Calculated properties

r2SCAN+rVV10 gives Pb5S3Se2 (R-3m) (-3% uniaxial strain along [0001]) a volume of 27.0 Å³ per atom.